Calculated properties

With MACE-MPA-0 (machine-learned potential), we obtain for Ta8C3N5 (space group Pmm2) (Pmm2 ordering, 46% unlike pairs) an atomic volume of 11.1 Å³ per atom.

In experiments on RhSb3 (Im-3), a = 9.232 Å (CoAs3 type) and the density is 7.96 g/cm³ (X-ray density). With PBE, we obtain for RhSb3 (space group Im-3) a lattice parameter a of 9.375 Å, a density ρ of 7.549 g/cc and a mean distance to the closest neighbouring atom of 2.645 Å.

With PET-OMAD-S (machine-learned potential), we obtain for NaSrTa2O6 (space group Cmmm) (+1% biaxial strain parallel to (001)) (remark: doubtful) an energy relative to the unstrained structure of 2.203 meV atom⁻¹ and a mean in-plane stress σ∥ (positive = tensile) of 3.060 GPa.

With PBEsol, we obtain for BaVO2S (space group Pmm2) (ferromagnetic (100) sheets with alternating magnetization) an atomic volume of 16.5 Å³ per atom.

Calculations on Si3C5 (space group P-43m) with PBE yield a calculated lowest direct bandgap of 1.418 eV.

With GFN1-xTB (tight binding), we obtain for SnSi5C6 (space group P3m1) (under uniaxial strain of -3% in the [1-100] direction) an atomic volume of 11.4 Å³ per atom.

With MACE-MPA-0 (machine-learned potential), we obtain for Sc5Ga2N7 (space group R-3m) a bulk elastic modulus of 203 GPa.

Calculations on PbZrO2Br2 (space group P4mm) with PET-OMat-S+D3(BJ) (machine-learned potential) yield an atomic volume of 20.3 Å³ per atom.